Cu2HgSiO4 (Pmn21), -2.25% uniaxial strain along [010] by optB88-vdW -> cell volume per atom 12.2 Å³/atom
NdRh6Ge4 (P-6m2), 8 GPa by SevenNet-0 (machine-learned potential) -> cell volume per atom 15.4 Å³/atom
AuZn2 (Immm) by optB88-vdW (remark: doubtful: it relaxed to a cell whose proportions differ from the given one's by over 8%) -> cell volume per atom 15.2 Å³/atom
Ca4ZnPb2 (R-3m) by DFT (PBEsol) -> cell volume per atom 30.4 Å³/atom
Cs6O2ClBr (Cmmm) by MACE-MPA-0 (machine-learned potential) -> cell volume per atom 38.3 Å³/atom
HfTiZr2O2 (P1) by r2SCAN meta-GGA -> cell volume per atom 14.9 Å³/atom
Xe (xenon) (P6_3/mmc) by vdW-DF3-opt2 -> cell volume per atom 56.9 Å³/atom
MgFeSn2O6 (R3) by DFT (PBEsol) -> cell volume per atom 11.5 Å³/atom